Al(C2H5)2Cp adsorbed on Al/Cu-terminated η2-CuAl(001) (axes b < c < a)
functional: r2SCAN+rVV10//rev-vdW-DF2
remark: the same calculation in rev-vdW-DF2 missed its lab check; an adsorbate's ring lies on the surface, and has nearly left its metal
formation energy (against Al(C2H5)2Cp(g)): -1.68 eV
formation energy (against Al(s), CH4(g) and H2(g)): 7.99 eV